At the r2SCAN level, ordered AlAs₀.₅Sb₀.₅ in P-4m2 (+2.4% biaxial strain parallel to (001)) shows a volume of 26.7 Å³ per atom. At the PET-OMat-S+D3(BJ) (machine-learned potential) level, HfSSe in P3m1 (-1.6% biaxial strain in the (0001) plane) shows a volume of 22.3 Å³ per atom. At the EAM (force field) level, the Ta-Mo compound TaMo₈ in I4/mmm (P = 1.5 GPa) shows a volume of 15.7 Å³ per atom. According to TM, the Zr-Fe-Ni-Co compound Zr₈FeNiCo₂ in P422 has a volume of 18.1 Å³ per atom. According to MACE-MPA-0 (machine-learned potential), Cd2Zn2SSe3 in R3m has a volume of 25.9 Å³ per atom. At the SCAN+rVV10 level, the W-Ru compound WRu₃ in I4/mmm shows a volume of 13.9 Å³ per atom. According to BEEF-vdW, Ti₄C₂AsSe in P-6m2 has a volume of 13.5 Å³ per atom. According to LDA, KBrCl2 in R-3m has a volume of 36.9 Å³ per atom.